Computed values

Within ωB97M-V/SMD//B3LYP-D4, the first transition state in the aqueous cleavage of the Ga-Sb bond of GaCl2(H2O)-SbH2 (a cluster model of GaSb) by HBr (3 further explicit waters, etchant at 1 mol/L, its parts already together, a path on which the metal first binds the new group; at this point: Ga-Br forms and Ga-O breaks) is found to have a Ga(central)–Sb(leaving) Wiberg index of 0.99, a net atomic charge of the gallium centre from intrinsic atomic orbitals of 0.54 e, an intrinsic atomic orbital (IAO) charge of the departing antimony of 0.21 e and a Wiberg bond order (WBO) of the forming gallium–bromine bond of 0.29. Within HSE06, a hafnium–oxygen divacancy (V(Hf)–V(O)) in ordered Hf0.5Zr0.5O2 in Pc, No. 7 (ordered alloy, lowest-energy configuration for each charge state) (remark: not checked against measurements) is found to have a lowest diagonal component of the elastic dipole tensor in its principal axes, for charge state -2 and a Fermi level at the valence band edge (positive if it swells the crystal) of 1.5 eV, an elastic dipole P_mid (intermediate eigenvalue, positive for outward expansion of the crystal), charge -2, E_F = VBM of 7.9 eV and a P_1 in the -2 charge state for E_F = E_v (elastic dipole principal values ordered P_1 ≥ P_2 ≥ P_3, positive for dilatation of the crystal) of 15.1 eV.